First-principles data

Q: What does PET-OMAD-S (machine-learned potential) give for trigonal Zn2BaSb2 (P-3m1)?
A: The frequency of the lowest Γ-point optical mode (negative values denote imaginary frequencies) is 38.94 cm^-1.

Q: What does DFT (PBEsol) give for trigonal CoAgK2H6 (P-3m1)?
A: The frequency of the lowest Γ-point optical mode (negative values denote imaginary frequencies) is 51.75 cm^-1.